Ag2GaAl2 (R-3m, no. 166) by r²SCAN -> shear modulus of elasticity 41.0 GPa, modulus of elasticity 107 GPa, Poisson's ratio ν 0.31, theoretical density 6.78 g/cm^3, bulk modulus (K) 91.5 GPa, universal elastic anisotropy index 0.20
CuMg2IrO6 (P21/c) by r²SCAN -> shear modulus of elasticity 61.9 GPa, modulus of elasticity 161 GPa, Poisson's ratio ν 0.30, theoretical density 6.44 g/cm^3, bulk modulus (K) 121 GPa, universal elastic anisotropy index 1.3
TiPt5Al (P4/mmm) by r²SCAN -> shear modulus of elasticity 102 GPa, modulus of elasticity 265 GPa, Poisson's ratio ν 0.30, theoretical density 16 g/cm^3, bulk modulus (K) 216 GPa, universal elastic anisotropy index 0.31
Sc5AgZn4 (P4/mmm, no. 123) by r²SCAN -> shear modulus of elasticity 48.2 GPa, modulus of elasticity 121 GPa, Poisson's ratio ν 0.26, theoretical density 5.26 g/cm^3, bulk modulus (K) 83.6 GPa, universal elastic anisotropy index 1.0
La2RhCu3 (Pmm2, no. 25) by r²SCAN -> shear modulus of elasticity 14.2 GPa, modulus of elasticity 40.1 GPa, Poisson's ratio ν 0.42, theoretical density 7.57 g/cm^3, bulk modulus (K) 77.8 GPa, universal elastic anisotropy index 2.2
La8YMg2 (C2/m, no. 12) by r²SCAN -> shear modulus of elasticity 13.0 GPa, modulus of elasticity 33.6 GPa, Poisson's ratio ν 0.29, theoretical density 5.27 g/cm^3, bulk modulus (K) 26.5 GPa, universal elastic anisotropy index 5.2
BaGeO3 (P-62m, no. 189) by r²SCAN -> shear modulus of elasticity 26.4 GPa, modulus of elasticity 68.7 GPa, Poisson's ratio ν 0.30, theoretical density 4.76 g/cm^3, bulk modulus (K) 51.4 GPa, universal elastic anisotropy index 1.1; vs lab value: BaGeO3 (hexagonal): density = 4.73 g/cm³
Pd2AuZn5 (I4/mmm, no. 139) by r²SCAN -> shear modulus of elasticity 33.2 GPa, modulus of elasticity 91.7 GPa, Poisson's ratio ν 0.38, theoretical density 10.6 g/cm^3, bulk modulus (K) 131 GPa, universal elastic anisotropy index 3.5